First-principles data

α-Al2O3 [R-3c], Hf on Al's site next to Zr on Al's site, charge +1, spin 1/2, about C3 symmetry, nucleus: Al with 6 O at 1.81 to 1.99 Å, 2.93 Å from the atom with the most spin, mean of 3 alike
functional: PBEsol on HSE06 geometries
²⁷Al CQ: 2.27 MHz
spin density integrated over the atom's Voronoi cell: 0.002 electrons

wurtzite AlN, Ru atom occupying an Al lattice site, charge 0, spin 1/2, about C1 symmetry, nucleus: Al with 4 N at 1.88 to 1.90 Å, 3.13 Å from the atom with the most spin
functional: PBEsol on HSE06 geometries
²⁷Al CQ: -1.76 MHz
spin density integrated over the atom's Voronoi cell: 0.004 electrons